Calculated properties

compound & space group & system & functional & remark & result \\
\hline
CuTi$_{5}$ & Cmmm & - & DFT-r2SCAN & - & density of states within about 0.4 eV of the Fermi level 1.366 states/eV per atom \\
Co$_{3}$GaSc$_{2}$ & R$\bar{3}$m & neutral vacant Ga site, 24-atom cell & r2SCAN+rVV10 & - & density of states within about 0.4 eV of the Fermi level 0.791 states/eV per atom; spin polarisation near the Fermi level -29.25 %; net spin moment of the cell 12.25 μB; largest spin moment on one atom 1.577 μB \\
P$_{3}$Ti$_{4}$ & I$\bar{4}$3d & S substituting for P, 1 in 12 & DFT-HSE06 & - & density of states within about 0.4 eV of the Fermi level 0.528 states/eV per atom \\
HfTe$_{3}$Ti & P2$_{1}$/m & - & DFT-r2SCAN & - & density of states within about 0.4 eV of the Fermi level 0.606 states/eV per atom \\
rock-salt indium arsenide & Fm$\bar{3}$m & Ta substituting for In, 1 in 16 & mBEEF & - & density of states within about 0.4 eV of the Fermi level 0.459 states/eV per atom \\
CrTi2NbN4 & P2/m & - & HLE17 & doubtful & density of states within about 0.4 eV of the Fermi level 0.610 states/eV per atom; spin polarisation near the Fermi level 23.43 %; largest spin moment on one atom 3.030 μB \\
Fe$_{13}$Ge$_{3}$ & Pm$\bar{3}$m & Pd substituting for Ge, 1 in 6 & DFT-PBEsol & - & density of states within about 0.4 eV of the Fermi level 0.974 states/eV per atom; spin polarisation near the Fermi level -14.08 %; net spin moment of the cell 53.38 μB; largest spin moment on one atom 2.471 μB \\
B$_{5}$Ir$_{3}$Mo$_{2}$ & Imm2 & neutral vacant B site (site 3 of 3), 50-atom cell & rev-vdW-DF2 & - & density of states within about 0.4 eV of the Fermi level 0.366 states/eV per atom \\